Simulation summary

| crystal | symmetry | system | method | RPBE energy barrier for dissociative chemisorption of NH3(g) [eV] | dissociation barrier of adsorbed NH3 (RPBE) [eV] | RPBE energy of the NH3 dissociation transition state relative to the gas-phase molecule and clean surface [eV] | RPBE molecular adsorption energy of NH3 [eV] | dissociative chemisorption energy of NH3 with fragments on neighbouring sites at the RPBE level [eV] |
|---|---|---|---|---|---|---|---|---|
| SrBeSi | P6_3/mmc, hexagonal | (0001) surface | RPBE | 0.12 | 0.68 | 0.12 | -0.56 | -1.23 |